First-principles data

Sb2O5 (Cmmm) by TM => enthalpy of formation -1.4 eV per atom [experiment: Sb2O5 (C2/c): formation enthalpy = -971.9 kJ/mol (298 K)]
Zn2LaSrSi2 (P-3m1) by GGA-PBEsol => enthalpy of formation -0.6 eV per atom
VO (P4/nmm) by RPA@r2SCAN => enthalpy of formation -1.8 eV per atom [experiment: VO (Fm-3m): formation enthalpy = -418.4 kJ/mol, or -2.168 eV/atom (298 K)]
FeMoB2 (Pnma) by r²SCAN => enthalpy of formation -0.2 eV per atom
Pt3Pd3Zn2 (Pmmm) by SevenNet-0 (machine-learned potential) => enthalpy of formation -0.3 eV per atom
SnGeSb (P-3m1) by r²SCAN => enthalpy of formation 0.1 eV per atom
PtPu (Cmcm) by MACE-MPA-0 (machine-learned potential) => enthalpy of formation -0.9 eV per atom
ordered Mg0.5Cd0.5S0.5Te0.5 (R3m) by r²SCAN => enthalpy of formation -1.0 eV per atom
CrRuFeAl (F-43m) by RPA@PBEsol (remark: doubtful: it includes the strain energy of another functional's geometry) => enthalpy of formation -0.2 eV per atom
ordered Zr0.5Ti0.5Pd (P4/mmm) by LAK => enthalpy of formation -0.4 eV per atom
AlGeTaO6 (P42nm) by SevenNet-0 (machine-learned potential) => enthalpy of formation -2.5 eV per atom
K4HgP2 (R-3m) by MS2 (remark: doubtful: it includes the strain energy of another functional's geometry) => enthalpy of formation -0.4 eV per atom
Ag3Ni12Co (P4/mmm) by HSE (remark: doubtful: the cell isn't fully relaxed) => enthalpy of formation 0.1 eV per atom
C20H14MnS10 (P-1) by HSE (remark: doubtful: it includes the strain energy of another functional's geometry) => enthalpy of formation 0.0 eV per atom
CdZn2CuLa3Si2 (Amm2) by PET-MAD-S 1.6 (machine-learned potential) => enthalpy of formation -0.5 eV per atom
CuY3Mg3Si2 (P-62m) by PET-MAD-S 1.6 (machine-learned potential) => enthalpy of formation -0.6 eV per atom